gaseous HCO, name: formyl radical by ωB97X-D3(BJ) -> charge on the C atom from Hirshfeld population analysis (HPA) 0.08 e, charge on the O atom from Hirshfeld population analysis (HPA) -0.16 e, charge on the H atom from Hirshfeld population analysis (HPA) 0.08 e, Hirshfeld spin population on the C atom 0.57, Hirshfeld spin population on the O atom 0.29, Hirshfeld spin population on the H atom 0.14
amorphous TiO2 with 4.1 OH per 100 Å² of surface, reaction HfCl4 → HfCl3* + Cl*, at a gas pressure of 10 Pa, in a 1.46 nm² simulation cell by transition-state theory on ωB97M-V//r2SCAN+rVV10 (remark: r2SCAN+rVV10 missed its lab check on sticking probabilities; one patch of a glass that a learned potential made; other bonds change too; the product can fall back, so it assumes a further step that takes 1 s) -> log10 of the site-normalised net rate (s⁻¹) at 150 °C, parallel reactions not considered -6.2, log10 of the site-normalised net rate (s⁻¹) at 250 °C, parallel reactions not considered -5.1, log10 of the site-normalised net rate (s⁻¹) at 350 °C, parallel reactions not considered -4.4, log10 of the site-normalised net rate (s⁻¹) at 450 °C, parallel reactions not considered -3.9
aqueous C4H4O4²⁻, singlet; ligand, in any protonation state: succinate by B3LYP-D4/C-PCM with no outer waters -> zero-point energy 209.6 kJ/mol
rocksalt-structured Ga0.75Sc0.25N with substitutional B at a cation fraction of 8.33%, fully relaxed Ga32Sc12B4N48 supercell, one special quasi-random structure by r2SCAN+rVV10 (remark: this method missed its lab check) -> ΔE relative to wurtzite 428.5 meV per formula unit
elementary step CH3OH* + * → CH3* + OH* on Mo(321) by r2SCAN+rVV10//rev-vdW-DF2 (remark: the same calculation in rev-vdW-DF2 missed its lab check) -> activation energy from the adsorbed reactant 0.77 eV, apparent activation energy relative to the gas-phase reactant -0.43 eV
amorphous HfO2 with 6.7 OH per nm², reaction O-[C6H11]* + HfCp(NMe2)3 → O-Hf(C5H5)(NMe2)2* + [C6H11]NMe2 (HfCp(NMe2)3 = (cyclopentadienyl)tris(dimethylamido)hafnium) at a full inhibitor layer of 3-hexyne (bound by hexyne + H* → C6H11*; 2.5 per nm²), less one molecule per cell,, 1.19 nm² cell by r2SCAN+rVV10 (remark: not checked against measurements; one patch of a glass that a learned potential made) -> reaction energy from the separated reactants to the adsorbed products -1.84 eV, reaction energy including product desorption, relative to the separated reactants -1.23 eV
gaseous Hf(NMe2)2, name: bis(dimethylamido)hafnium by binary-encounter-Bethe (BEB) theory on Hartree-Fock orbitals with an ωB97M-V threshold (remark: not checked against measurements; Hartree-Fock's electronic state may differ from DFT's) -> maximum total electron-impact ionization cross section 21.1 Å², position of the maximum in the electron ionisation cross-section 68 eV
polar o-Hf0.5Zr0.5O2 with 12.5% of the cations replaced by Y and 3.12% of the O sites left vacant as compensation, σ = 0, Hf14Zr14Y4O62 SQS (one configuration), homogeneous P reversal through Pbcm, O anions traversing the metal planes by HSE06 on r2SCAN+rVV10 geometries -> calculated band gap E_g (at the transition state) 4.80 eV